With r2SCAN with HSE06 band edges, we obtain for a vacancy on the silicon sublattice (V_{Si}) in Mg2SnSiP4 (space group I-4) a transition level above valence band (+2/+1) of 0.46 eV, a transition level below conduction band (+2/+1) of 1.88 eV, a transition level above valence band (+1/0) of 0.70 eV, a transition level below conduction band (+1/0) of 1.64 eV, a transition level above valence band (0/-2) of 1.92 eV and a transition level below conduction band (0/-2) of 0.43 eV.

With HSE06, we obtain for the (11-1) surface of Cu2Ga2SeS3 (space group C2) (ending in CuGaSeS over Cu, from the bulk band edges) an ionization potential of 5.8 eV.

With r2SCAN+rVV10 with HSE06 band edges, we obtain for magnesium substituting for indium (Mg_{In}) in ZnInGeAs3 (space group Cm) (in the growth that favours it most) a formation energy with Fermi level at valence band top (charge 0) of 0.59 eV and a formation energy with Fermi level at valence band top (charge -1) of 0.63 eV.

With r²SCAN, we obtain for a neutral vacancy on the oxygen sublattice (V_{O}) in Sr3Cu2O5 (space group Immm) (site 4j at 0.5 0 0.1, O-rich) a unrelaxed formation energy of 3.25 eV and a change of net moment of 0.0 μB.

With HSE06, we obtain for the hydrogen interstitial (H_{i}) in TmAgSe2 (space group P2_12_12_1) (remark: 4f levels left out) a transition level above valence band (+1/-1) of 1.14 eV and a transition level below conduction band (+1/-1) of 0.91 eV.

With r2SCAN+rVV10 with HSE06 band edges, we obtain for rhenium substituting for tungsten (Re_{W}) in WMoS4 (space group P-6m2) an emission width at 300 K (hole capture at charge 0) of 0.24 eV.

With HSE06, we obtain for the silicon–vacancy complex (Si_{Hf}–V_{Hf}) in HfZrO4 (space group Pc) (an ordered alloy) (remark: Si_Hf–v_Hf(-4) may not be converged) a metastable transition level above valence band (-3/-4) of 1.51 eV and a metastable transition level below conduction band (-3/-4) of 4.07 eV.

Calculations on the germanium–phosphorus complex (Ge_{Si}–P_{C}) in 4H-SiC (space group P6_3mc) with HSE06 yield a binding energy (positive if they attract) (Ge_Si(0) + P_C(+1) → Ge_Si–P_C(+1)) of -0.04 eV.